DFT results

* Ag3In2Sn2 (space group C2/m, No. 12): r2SCAN width of the hyperbolic frequency range 0.00 eV, mean imaginary dielectric constant ε₂ due to interband transitions at wavelengths of 800 to 2500 nm 61
* TaCuAu2 (space group P4mm, No. 99): r2SCAN width of the hyperbolic frequency range 0.00 eV, mean imaginary dielectric constant ε₂ due to interband transitions at wavelengths of 800 to 2500 nm 43
* SrAu2Zn3 (space group C2/m, No. 12): r2SCAN width of the hyperbolic frequency range 0.00 eV, mean imaginary dielectric constant ε₂ due to interband transitions at wavelengths of 800 to 2500 nm 56
* CaMg2Zn (space group Cmcm, No. 63): r2SCAN width of the hyperbolic frequency range 0.00 eV, mean imaginary dielectric constant ε₂ due to interband transitions at wavelengths of 800 to 2500 nm 36
* Ag4Al3 (space group P-1, No. 2): r2SCAN width of the hyperbolic frequency range 0.00 eV, mean imaginary dielectric constant ε₂ due to interband transitions at wavelengths of 800 to 2500 nm 46
* La2PdGa7 (space group P4mm, No. 99): r2SCAN width of the hyperbolic frequency range 0.00 eV, mean imaginary dielectric constant ε₂ due to interband transitions at wavelengths of 800 to 2500 nm 55
* SrNiIn5 (space group P4/mmm, No. 123): r2SCAN width of the hyperbolic frequency range 0.00 eV, mean imaginary dielectric constant ε₂ due to interband transitions at wavelengths of 800 to 2500 nm 47
* La2RuPd (space group Amm2, No. 38): r2SCAN width of the hyperbolic frequency range 0.00 eV, mean imaginary dielectric constant ε₂ due to interband transitions at wavelengths of 800 to 2500 nm 34
* BaZr4S8 (space group R-3m, No. 166): r²SCAN+rVV10 width of the hyperbolic frequency range 0.93 eV, mean imaginary dielectric constant ε₂ due to interband transitions at wavelengths of 800 to 2500 nm 0.56
* PdAl5 (space group I4/mcm, No. 140): r2SCAN width of the hyperbolic frequency range 0.00 eV, mean imaginary dielectric constant ε₂ due to interband transitions at wavelengths of 800 to 2500 nm 54
* CaAg10Ga2 (space group Fmmm, No. 69): r2SCAN width of the hyperbolic frequency range 0.00 eV, mean imaginary dielectric constant ε₂ due to interband transitions at wavelengths of 800 to 2500 nm 52
* BaCu2Ge2 (space group P4/nmm, No. 129): r2SCAN width of the hyperbolic frequency range 0.00 eV, mean imaginary dielectric constant ε₂ due to interband transitions at wavelengths of 800 to 2500 nm 24
* MgCuGa2 (space group Cmcm, No. 63): r2SCAN width of the hyperbolic frequency range 0.00 eV, mean imaginary dielectric constant ε₂ due to interband transitions at wavelengths of 800 to 2500 nm 38
* Mg2RhIn5 (space group Cmcm, No. 63): r2SCAN width of the hyperbolic frequency range 0.00 eV, mean imaginary dielectric constant ε₂ due to interband transitions at wavelengths of 800 to 2500 nm 66
* MoNi2Rh (space group Pmmn, No. 59): r2SCAN width of the hyperbolic frequency range 0.00 eV, mean imaginary dielectric constant ε₂ due to interband transitions at wavelengths of 800 to 2500 nm 56
* Mg5Rh2Pd (space group Pbam, No. 55): r2SCAN width of the hyperbolic frequency range 0.00 eV, mean imaginary dielectric constant ε₂ due to interband transitions at wavelengths of 800 to 2500 nm 32
* La3Ni3Si (space group C2/m, No. 12): r2SCAN width of the hyperbolic frequency range 0.00 eV, mean imaginary dielectric constant ε₂ due to interband transitions at wavelengths of 800 to 2500 nm 39
* Ba2In2Sn3 (space group C2/m): r2SCAN width of the hyperbolic frequency range 0.00 eV, mean imaginary dielectric constant ε₂ due to interband transitions at wavelengths of 800 to 2500 nm 37
* BaMgIn3 (space group I4mm, No. 107): r2SCAN width of the hyperbolic frequency range 0.00 eV, mean imaginary dielectric constant ε₂ due to interband transitions at wavelengths of 800 to 2500 nm 34
* Sr2AgAu3Zn4 (space group P-4m2, No. 115): r2SCAN width of the hyperbolic frequency range 0.00 eV, mean imaginary dielectric constant ε₂ due to interband transitions at wavelengths of 800 to 2500 nm 42
* Sr2NiPd4Ga3 (space group P-4m2, No. 115): r2SCAN width of the hyperbolic frequency range 0.00 eV, mean imaginary dielectric constant ε₂ due to interband transitions at wavelengths of 800 to 2500 nm 38
* In2Ga9Al (space group P4/mmm, No. 123): r2SCAN width of the hyperbolic frequency range 0.00 eV, mean imaginary dielectric constant ε₂ due to interband transitions at wavelengths of 800 to 2500 nm 107
* Pt2AuTe3 (space group P-3m1, No. 164): r2SCAN width of the hyperbolic frequency range 0.00 eV, mean imaginary dielectric constant ε₂ due to interband transitions at wavelengths of 800 to 2500 nm 35
* Ba2MgPt3Sn4 (space group P-4m2): r2SCAN width of the hyperbolic frequency range 0.00 eV, mean imaginary dielectric constant ε₂ due to interband transitions at wavelengths of 800 to 2500 nm 26